First-principles data

DFT (PBEsol) gives Cu diffusion along the coincidence interface between Ru (0001) and the Ti-terminated (111) face of TiN (near-coincidence 16:13 cell, rotated through 13.9°, TiN layer under 0.3% and 0.3% in-plane strain) (remark: the same calculation in r2SCAN missed its lab check; an idealized interface) a migration energy of the Cu–vacancy pair on Ru sites along [2-1-10] of 2.44 eV and a migration energy of the Cu–vacancy pair on Ru sites along [01-10] of 2.44 eV.
HSE06 hybrid DFT predicts that Ir at the Ti position (Ir_Ti) in tetragonal TiPbO3 in #99 (remark: a charge may not be stable; a lower state may be missing; a further charge may be stable) has a minimum stable charge q_min of -3 e.
HSE06 hybrid DFT gives the As-Zr pair (As_Si–Zr_Si) in alpha-quartz SiO2 (total magnetization (μB): 0 for q = +1, 1 for q = 0) (remark: one charge is never the lowest (negative U); one vibration describes it poorly; such barriers missed their lab check, and real ones can be far lower) a classical h⁺ capture barrier (CCD curve crossing, q_initial = 0) of 0.34 eV and a Marcus hole-capture barrier, q = 0 of 0.21 eV.
r²SCAN+rVV10 predicts that initially bare 4H-SiC(11-20), after adsorbing 14.9 Br per nm² (1.07 nm² cell) (remark: a rebuilt layer, which a real surface needn't reach; from a provisional projection) has a mean Br-Si ICOHP for added bromine bonded to 1 Si of -6.61 eV and a mean ICOBI per Br–Si bond, added Br with 1 Si neighbors of 0.90.
rev-vdW-DF2//r²SCAN+rVV10 predicts that the reaction Hf* + 4 F* + pyridine(g) → Hf vacancy + HfF4(py)(g) (py = pyridine) at a top Hf atom (originally bonded to 6 F) on amorphous-phase HfOF2 (A = 1.39 nm² per surface cell) (remark: not checked against measurements; one site of one small amorphous model) has an overall reaction energy per atom removed of 1.20 eV.
r2SCAN meta-GGA predicts that a Zn atom (bonded to 4 O; 3.50 Å from the defect) at an O vacancy (charge +2; the missing O was bonded to 1 In and 2 Zn; nearest metals In at 2.2 Å, Zn at 2.7 Å, Zn at 2.8 Å, Zn at 2.8 Å and Zn at 3.0 Å) in amorphous InGaZnO_x (In/Ga/Zn molar ratio 5/1/6) (remark: such values missed their lab check; a learned potential made the glass; includes a lasting rearrangement of the glass) has a ⁶⁷Zn quadrupolar coupling constant C_Q of 33.8 MHz and a η (EFG) of 0.28.
r²SCAN+rVV10 gives the W/o-HfO2/W stack in short circuit ((001)-oriented Pca2_1 film, (110)-oriented metal) (8 cation planes thick, bcc W strained to fit the film, abrupt single-domain model, polarization counted from cubic fluorite, with 1/2 N added for each outermost cation at its top interface, polarized toward the top interface, at the interface that the polarization points away from) (remark: not checked against measurements) a film–electrode spacing, measured from the outermost cations to the first electrode plane of 2.79 Å, a Δz_buckling (first electrode layer) of 0.24 Å, a net Bader charge on the half of the electrode adjacent to the interface of 3.21 e/nm², a mean O Bader charge (outermost O sites of the film) of -1.25 e and a furthest extent of the film's oxygen beyond its last cation layer towards the electrode of 1.47 Å.
binary-encounter-Bethe (BEB) theory on G0W0 levels//ωB97X-D3(BJ) gives gaseous Ge(OEt) (name: ethoxogermanium) (remark: this method missed its lab check) a peak total electron-impact ionisation cross-section of 11.6 Å².
DFT (PBEsol) gives a single Mn adatom on Ag(111) under 3% of biaxial tension (remark: not checked against measurements) a minimum activation energy for surface diffusion by hopping of 0.052 eV.
r²SCAN+rVV10 predicts that the ligand transfer F* + TiCl4 → Cl* + TiFCl3, which hands Cl to the added Al atom (originally bonded to 5 F; already with 1 Cl in place of as many F) on α-AlF3(01-12) with one added AlF3 unit (1.92 nm² cell) has a bond length of the newly formed Cl–Al bond in the product state of 2.38 Å.
PBE0-D3(BJ)//ωB97X-D3(BJ) gives the gas-phase dissociative electron attachment e⁻ + Ti(NHMe)(NMe2)3 → Ti(NMe2)3 + NHMe⁻ (remark: not checked against measurements) a thermochemical threshold at 0 K of 3.18 eV.
r2SCAN meta-GGA gives Mg_Al at the perfect basal screw dislocation in hexagonal AlN in #186 (Burgers vector 1/3⟨11-20⟩, line along ⟨11-20⟩, core structure: shuffle set, in the middle of a six-membered ring, one defect per 12.4 Å of line) a nearest-neighbor distance of Mg in bulk, q = -1 of 2.02 Å and a q_Löwdin(Mg), bulk, defect charge -1 of 1.65 e.
r²SCAN + one-dimensional multiphonon theory with HSE06 coupling gives Cl on O's site in cubic Y2O3 in Ia-3 (net spin 0 μB at charge +1 and 1 μB at charge 0) (remark: from an extrapolated curve; near or past the s-wave limit, so it only shows fast capture; such values missed their lab check badly, and real capture can be far faster) a direct non-radiative multiphonon capture cross-section for electrons at 300 K, defect initially in charge state +1 of 8.6e-14 cm².
HISS predicts that the Fe-F pair (Fe_Ga–F_i) in hexagonal GaN (total magnetization (μB): 4 for q = 0, 5 for q = -1) (remark: the same atoms are lower as another defect; such values missed their lab check) has a Franck–Condon shift dFC in charge state 0, from the geometry of charge state -1 of 0.59 eV, a Huang–Rhys factor on the q = 0 potential energy surface, starting from the q = -1 structure of 10, an effective harmonic phonon energy of the q = 0 potential energy curve in the 0/-1 configuration coordinate diagram of 53 meV, a Franck–Condon shift dFC in charge state -1, from the geometry of charge state 0 of 0.73 eV, a Huang–Rhys factor on the q = -1 potential energy surface, starting from the q = 0 structure of 12 and an effective harmonic phonon energy of the q = -1 potential energy curve in the 0/-1 configuration coordinate diagram of 54 meV.
optB88-vdW//rev-vdW-DF2 gives Co(CH2CHCH2)(CO)3_ad on the CoSi(100) facet terminated by both Co and Si and already bearing Cl adatoms at an areal density of 6.4 nm⁻² (lateral cell area: 1.56 nm²) (remark: the same calculation in rev-vdW-DF2 missed its lab check on clean surfaces; the surface itself rearranges; the layer rearranges into a higher form than its reference, and a lower one may exist; an adsorbed state may be short-lived) an adsorption energy penalty vs. the clean surface (positive = weaker binding) of 1.26 eV.
ωB97M-V/SMD//B3LYP-D4 predicts that the aqueous cleavage of the Ge-Ge bond of Ge(OH)2-Ge on an edge of a ten-atom cage cut from germanium and capped with H, as on a (100) face (a cluster model of germanium) by HF2⁻ (3 further explicit waters, etchant at 1 mol/L, associative path) (remark: this method missed its lab check) has a complexation free energy at 25 °C (reactant complex minus separated reactants) of 17.2 kJ mol⁻¹, a ΔG_TS1 referenced to the separate reactants (Ge–F bond making and H transfer, T = 25 °C) of 43.8 kJ mol⁻¹, a ΔG for forming the first intermediate, an adduct, from the separate reactants at 25 °C of 33.8 kJ mol⁻¹, a Gibbs energy ΔG of the second TS (germanium–germanium bond cleavage and hydrogen transfer) relative to the separate reactants at 25 °C of 101.6 kJ mol⁻¹, a G(INT2) − G(separated reactants) at 25 °C (bond broken, new group on the center) of 94.5 kJ mol⁻¹ and a G(TS3, 2 H transfers) − ΣG(isolated reactants) at 25 °C of 115.1 kJ mol⁻¹.